harmonic transition-state theory on r²SCAN+rVV10//rev-vdW-DF2 gives WCl5* + Si* → WCl4* + SiCl* on Si-terminated tetragonal WSi2(112) with a Si precoverage of 14.5 per nm² (in-plane cell area 1.24 nm²) (remark: the same calculation in rev-vdW-DF2 missed its lab check on clean surfaces' barriers; the surface itself rearranges; an adsorbed state may be short-lived; the layer rearranges into a lower form than its reference; the barrier may be too high, as the path starts above the reactants' lowest state; the search may have missed a lower arrangement of the layer; the path may rise further; only an estimate, as no saddle converged; further bonds break past the saddle) a log10 of the backward rate constant in s⁻¹ (300 °C, per site at unit coverages) of -11.3.
LDA on r²SCAN+rVV10 geometries gives an unsupported 7-cation-layer Hf0.5Zr0.5O2 (112) slab cleaved from the tetragonal P42/nmc phase (indexed with a = 3.6 Å, b = 3.6 Å, c = 5.2 Å, alternating Hf/Zr layers, no adsorbates) (remark: not checked against measurements; it may have no barrier to the lower form; only metastable) a surface energy (mean of both faces) of 1.84 J/m² and a magnitude of the difference between its faces' vacuum levels of 0.12 eV.
PBE0-D3(BJ)//ωB97X-D3(BJ) gives the electron-impact appearance of Pt(CO)2⁺ from gaseous Pt(CO)2(py), with neutral py and 2 e⁻ as co-products (py: pyridine) (remark: not checked against measurements) a thermochemical threshold energy at 0 K of 9.66 eV.
r²SCAN+rVV10 predicts that the reaction In-O + CH3OH → In-OCH3 + H-O of one molecule with one In-O bond in In2O3 with an amorphous structure (one typical site: 2.16 Å bond, attacked In with 6 O neighbors, leaving O with 4 In neighbors, angles to the bond 100°, 110° and 127°) (remark: a learned potential made the glass; other bonds change too; the molecule falls apart with no barrier; includes a lasting rearrangement of the glass) has a zero-point correction to the reaction energy (from the free gas and the empty glass) of 0.14 eV.
r²SCAN+rVV10 predicts that the band of the antisymmetric C-H stretch of CH3 bonded to In (4 modes per cell) at the reacting site after the step InMe3 → InMe2* + Me* on bare Ru(0001) (1.0 nm² cell) (remark: such values missed their lab check in r2SCAN+rVV10; the product may have lower forms) has a harmonic wavenumber (intensity-weighted mean) of 3122 cm-1, an anharmonic wavenumber (Morse estimate) of 2992 cm-1 and a harmonic wavenumber with D in place of H of 2312 cm-1.
r²SCAN-D4 on a saddle from the learned potential OrbMol-v2 predicts that the gas-phase ligand exchange NbCp(CO)4 + AlCl3 → NbCl(CO)4 + AlCpCl2 (remark: not checked against measurements; DFT didn't confirm this saddle) has a transition-state electronic energy relative to the separated reactants (singlet path, step 2 of 2) of 38.4 kJ/mol.
rev-vdW-DF2 gives the surface reaction W(CH3)6* + O* ⟶ W(CH2)(CH3)5* + OH* on the W(110) slab (remark: this method missed its lab check) an activation barrier from the separately adsorbed reactants of 1.15 eV.
PBE0-D3(BJ) on a saddle from the learned potential OrbMol-v2 predicts that the gas-phase oxidative addition Cu(acac) + HCl → CuH(acac)Cl (acac: acetylacetonate) (remark: not checked against measurements; DFT didn't confirm this saddle) has a transition-state electronic energy relative to the separated reactants (triplet path) of 157.0 kJ/mol.
optB86b-vdW predicts that a bilayer of H-MoSeTe (Te-Mo-Se from the bottom) on H-MoSeTe (Se-Mo-Te from the bottom) midway between AbA BcB and AbA CaC stacking (stacking order: bottom → top, anions: uppercase) (remark: not checked against measurements; sensitive to the choice of valence shells) has an energy relative to AbA BcB stacking of 17.27 meV per unit cell and an interlayer spacing between the facing atomic planes of 3.681 Å.
rev-vdW-DF2 gives H2 adsorbed on Si-terminated PtSi(011) (axes b < a < c) with 6.3 Cl per nm² adsorbed beforehand (in-plane cell area 1.58 nm²) (remark: this method missed its lab check on clean surfaces; an adsorbed state may be short-lived) a change in adsorption energy from the clean surface (positive if weaker) of 0.00 eV.
PBEsol on HSE06 geometries gives the (N_{C} + Ti_{Si}) complex in 4H-carborundum (4H polytype, charge 0, spin 1/2, on the hexagonal site of C and the quasi-cubic site of Si, about Cs symmetry, nucleus: Si with 4 C at 1.85 to 1.91 Å, 3.22 Å from the atom with the most spin, mean of 2 alike) a net spin on the atom (in its Voronoi cell) of 0.007 electrons.
rev-vdW-DF2 predicts that an ordered monolayer of the amine C12H27N (R-NH2 → RNH2*, R = dodecyl) on adsorbate-free rutile-type SnO2(110) (remark: not checked against measurements; sensitive to the slab's thickness; a small difference, which magnifies errors) has a reaction energy per added molecule (on going from 2.33 to 3.11 per nm², negative if favourable) of -2.0 eV.
transition-state theory on PBEsol with r²SCAN+rVV10's prefactor predicts that a single W adatom at a square-microfacet (A-type) step on the Cu(111) surface (remark: the same calculation in r2SCAN+rVV10 missed its lab check on barriers; the adatom is metastable, as it's lower once it enters or rearranges the surface) has a rate per path of hopping along the step's foot (25 °C) of 69000 s⁻¹, a rate per path of hopping along the step's foot (100 °C) of 2.2e+06 s⁻¹, a rate per path of hopping along the step's foot (250 °C) of 1.2e+08 s⁻¹ and a rate per path of hopping along the step's foot (400 °C) of 1.1e+09 s⁻¹.
PBEsol predicts that Ni substituting for Al at the Σ9 (221)[1-10] symmetric tilt grain boundary in CsCl-type RuAl (one impurity atom per 0.80 nm²) (remark: not checked against measurements) has a segregation energy from a substitutional site in bulk RuAl (negative if bound) (most stable site) of -0.27 eV.
r2SCAN gives an O atom (bonded to 2 Ga and 1 Zn at 1.83 to 2.00 Å) in amorphous In-Ga-Zn-O (In:Ga:Zn = 1:3:2) (undefected host, quenched structure no. 8) (remark: such values missed their lab check; a learned potential made the glass) a quadrupole coupling C_Q of ¹⁷O of -4.24 MHz and a field-gradient asymmetry η of 0.81.
DD-r²SCAN predicts that the point defect Os_{Zn} in wurtzite zinc monoxide [P63mc] (total magnetization (μB): 1 for q = +3, 0 for q = +2) (remark: such barriers missed their lab check, and real ones can be far lower) has a Marcus capture barrier (electron capture at charge +3) of 0.33 eV and a Marcus capture barrier (hole capture at charge +2) of 0.07 eV.
HSE06 on r²SCAN geometries predicts that an O atom (bonded to 4 In at 2.11 to 2.44 Å) in amorphous In-Ga-O with In:Ga = 2:1 (undefected host, quenched structure no. 8) (remark: such values missed their lab check; a learned potential made the glass) has a quadrupole coupling C_Q of ¹⁷O of 2.86 MHz.
PBEsol predicts that Ru migration along the Σ9 (221)[1-10] symmetrical tilt grain boundary in fcc Ir (remark: the same calculation in r2SCAN missed its lab check) has an energy of the substitutional Ru above the most stable state of Ru there of 0.00 eV and an energy of the pair of substitutional Ru and a vacancy on Ir sites above the most stable state of Ru there of 1.63 eV.
HSE06 on r²SCAN+rVV10 geometries gives the non-polar Pbcn phase of HfO2 with 6.25% of the cations replaced by Tm and 1.56% of the O sites vacant for charge compensation (0 GPa, Hf30Tm2O63 quasirandom supercell, single configuration) (remark: not checked against measurements) an energy relative to the polar Pca21 phase of 29.6 meV per formula unit.
r²SCAN+rVV10 predicts that the etch step (*O)2Si(OH)2 + H2O(g) + H2O(g) → (*O)Si(OH)3 + *OH + H2O(g) (H2O breaking the Si-O back bond, with a second H2O as the proton's relay) on a-SiO2 with 4.1 OH/nm² (initial Si site coordination: 4 O at 1.60/1.63/1.64/1.64 Å, A_cell = 1.45 nm²) (remark: this method missed its lab check on barriers; a higher saddle may lie on the way; one patch of a glass that a learned potential made; one site of one small amorphous model; the surface is metastable, as it has a lower form) has a reverse barrier (from the adsorbed products) of 0.73 eV.
r²SCAN-D4//ωB97X-D3(BJ) gives the gas-phase reaction Mo(CO)5 + Si(OH)(OSiH3)3 → MoH(OSi(OSiH3)3)(CO)5 (second reactant: a molecular model of a lone silanol; surface modeled: silica) (remark: not checked against measurements; the path may end in a higher isomer of the product) a reaction enthalpy at 298 K of -11.9 kJ/mol.
r2SCAN predicts that vacancy-mediated vanadium diffusion in tetragonal titanium trialuminide [I4/mmm] (from substitutional V on the Al sublattice plus an Al vacancy, the most stable pair having V on an Ti site) has a Bader charge of V (at the transition state) of 0.13 e, a magnetic moment of V (at the transition state) of 1.81 μB, a relaxation volume (at the transition state) of -1.3 Å³, a shortest V-Al distance (at the transition state) of 2.68 Å and a shortest V-Ti distance (at the transition state) of 2.75 Å.
PBEsol gives (01-12) cleavage of hexagonal cobalt metal [P63/mmc] (interlayer spacing 0.97 Å at the cleavage plane) a traction (at a rigid opening of 0.15 Å) of 20.6 GPa, a traction (at a rigid opening of 0.3 Å) of 31.5 GPa, a traction (at a rigid opening of 0.45 Å) of 36.6 GPa, a traction (at a rigid opening of 0.6 Å) of 37.7 GPa, a traction (at a rigid opening of 0.8 Å) of 35.8 GPa and a traction (at a rigid opening of 1.05 Å) of 31.0 GPa.
DD-r²SCAN gives the (Mg_{Al} + N_{O}) complex in θ-aluminum(III) oxide (most stable geometry for each charge state) (remark: its two charges lie on unlike sites or axes; not checked against measurements) a transition level above valence band (+1/0) of 2.68 eV, a pressure coefficient of the transition level's height above the valence band (+1/0) of 0 meV/GPa and a pressure coefficient of the transition level's depth below the conduction band (+1/0) of 46 meV/GPa.
HSE06 on r²SCAN geometries gives an O atom (bonded to 1 In and 3 Zn; 2.73 Å from the defect) at an O vacancy holding two H (charge +2; as one H on metal and a hydroxyl; the missing O was bonded to 1 In and 3 Zn; nearest metals Zn at 1.7 Å, In at 1.9 Å, Zn at 2.2 Å, Zn at 2.7 Å and In at 3.3 Å) in amorphous In-Zn-O with In:Zn = 1:2 (remark: such values missed their lab check; a learned potential made the glass) a quadrupole coupling C_Q of ¹⁷O of -3.74 MHz.
r2SCAN gives a Zn atom (bonded to 4 O; 3.44 Å from the defect) at an O vacancy holding one H (charge +1; as H on metal; the missing O was bonded to 1 Ga and 3 Zn; nearest metals Ga at 1.7 Å, Zn at 2.0 Å, Zn at 2.1 Å, Zn at 2.6 Å and Zn at 3.4 Å) in amorphous In-Ga-Zn-O (In:Ga:Zn = 1:3:6) (remark: such values missed their lab check; a learned potential made the glass) a quadrupole coupling C_Q of ⁶⁷Zn of 17.5 MHz and a field-gradient asymmetry η of 0.84.
PBEsol on HSE06 geometries gives an O vacancy with added H (charge +1; 0.7 Å into the amorphous Al2O3 from the interface at the Ga face (0001) of GaN; nearest its centre are H at 0.0 Å, Ga at 1.6 Å and Al at 2.3 Å) in a stack of Al2O3 film on the GaN(0001) substrate (remark: atoms' shifts narrowly missed their lab check; one small model of the interface; the glass has partly ordered) an initial-state Ga 2p binding-energy shift caused by the defect (one atom 3.3 Å from the defect's centre) of 0.30 eV, an initial-state Ga 2p binding-energy shift caused by the defect (one atom 3.4 Å from the defect's centre) of 0.32 eV and an initial-state O 1s binding-energy shift caused by the defect (one atom 3.5 Å from the defect's centre) of 0.26 eV.
RPBE//r²SCAN+rVV10 gives the reaction H(surface) + HCl(g) → Cl(surface) + H2(g) on Cl-exchanged Ge(110):H (one H per top Ge atom) with 2.2 H per nm² converted to Cl (surface area of 1.36 nm² per cell) (remark: r2SCAN+rVV10 missed its lab check on metals) a mean reaction energy (from zero up to this coverage) of -0.47 eV and a mean reaction energy (from 0.7 per nm² up to this coverage) of -0.45 eV.
PBEsol on r²SCAN geometries predicts that Pd in solid solution in trigonal tungsten hemicarbide [P-31m] (element-rich limits at μi = μi(pure element) or where a vacancy formation energy reaches zero, other compounds neglected) (remark: the same calculation in r2SCAN missed its lab check) has an equilibrium activation energy of diffusion by W vacancies, from its most stable site (W-rich) of 4.63 eV and an equilibrium activation energy of diffusion by W vacancies, from its most stable site (C-rich) of 4.52 eV.
TASK gives interstitial hydrogen near the interface of a HfO2/SiO2 stack on Si0.75Ge0.25(001) strained to the Si lattice (a-SiO2, 1.3 Å from interface 1 = upper Si0.75Ge0.25(001) surface in contact with SiO2, 1-fold Si-bonded in the +1 state, 1-fold in the -1 state) (remark: one site in one model; one charge is only metastable; its rebonding leaves an atom further out short of a bond; not converged with the cell's size; the same calculation in HSE06 missed its lab check) a transition level above valence band of Si0.75Ge0.25 (+1/-1) of -0.11 eV.
binary-encounter-Bethe (BEB) theory on G0W0 levels//ωB97X-D3(BJ) predicts that gaseous Ti(NEt2)4 (name: tetrakis(diethylamido)titanium) (remark: not checked against measurements) has a total electron-impact ionization cross section at 50 eV of 61.1 Å², a total electron-impact ionization cross section at 70 eV of 64.3 Å², a total electron-impact ionization cross section at 100 eV of 62.2 Å², a total electron-impact ionization cross section at 200 eV of 49.0 Å², a total electron-impact ionization cross section at 500 eV of 28.6 Å² and a total electron-impact ionization cross section at 1000 eV of 17.3 Å².
transition-state theory with Eckart tunneling on r²SCAN-D4//ωB97X-D3(BJ) predicts that the gas-phase protolysis GaFI2 + HI → GaI3 + HF (remark: the same calculation in ωB97M-V missed its lab check on rates; overstated, as the saddle lies below the reactants) has a log10 of the rate constant in cm³ molecule⁻¹ s⁻¹ (100 °C, high-pressure limit) of -11.0, a log10 of the rate constant in cm³ molecule⁻¹ s⁻¹ (200 °C, high-pressure limit) of -11.5, a log10 of the rate constant in cm³ molecule⁻¹ s⁻¹ (300 °C, high-pressure limit) of -11.9 and a log10 of the rate constant in cm³ molecule⁻¹ s⁻¹ (400 °C, high-pressure limit) of -12.1.